First-principles data

Formula	Space group	Case	Functional	Result
beta-Ga2O3	No. 12	Si_Ga-O_i associate	PBE0	E(+/-) - E_VBM 3.23 eV
cubic BaSnO3	Pm-3m	Sn vacancy, in the growth that favours it most	r2SCAN with HSE06 band edges	formation energy (charge -3, Fermi level at VBM) 11.07 eV; formation energy (charge -4, Fermi level at VBM) 12.69 eV
(0 1 0) LaAgSe2O8 surface	No. 2	terminated by O over O and AgO, from the bulk band edges	HSE06	ionisation energy 8.02 eV
WO2F2	No. 9	-	r2SCAN+rVV10	E_vac − E_CBM (monolayer) 6.28 eV; layer thickness between outermost atomic planes 3.62 Å; interlayer distance in the bulk crystal 4.16 Å; shortest distance between atoms in adjacent layers 2.73 Å